DFT results

ωB97X run on orthorhombic HgCd2Mg2Te5 (space group Imm2), biaxial ε∥ = -0.8%, (100) plane (remark: doubtful: the k-mesh, or the interpolation on it, may be too coarse) finished: calculated band gap = 6.15 eV
hybrid DFT (HSE06) run on orthorhombic CdBeO2 (space group Pmn2_1) finished: calculated band gap = 2.74 eV
BEEF-vdW run on AgHg2BSe2S2 (space group Pmn21) finished: energy of mixing from AgHg2BS4 and AgHg2BSe4 in the Pmn21 structure = -6.855 meV/atom
hybrid DFT (HSE06) run on Sr4GeTeI2 (space group P2/m), +3% uniaxial strain along [100] finished: calculated smallest direct gap = 0.699 eV, energy relative to the unstrained cell = 3.644 meV/atom, uniaxial stress, positive in tension = 1.068 GPa
hybrid DFT (HSE06) run on ZrTiZn (space group I4mm) finished: calculated band gap = 0.00 eV
DFT-PBEsol run on hexagonal CuIrLa (space group P-6m2) finished: resistivity times mean free path, ρλ (mean over directions) = 16.13 10⁻¹⁶ Ω m², resistivity times mean free path, ρλ (in the basal plane) = 13.56 10⁻¹⁶ Ω m², resistivity times mean free path, ρλ (along c) = 25.98 10⁻¹⁶ Ω m², Poisson's ratio (Hill average) = 0.400, longitudinal speed of sound in a polycrystal = 3.647 km/s, transverse speed of sound in a polycrystal = 1.491 km/s
DFT (LDA) run on rhombohedral Cd3Sn2SSe4 (space group R3m) finished: calculated band gap = 0.00 eV
rVV10 run on trigonal Bi2H2ClI3 (space group P3m1) (remark: without LO-TO splitting) finished: highest zone-center phonon frequency = 739 cm-1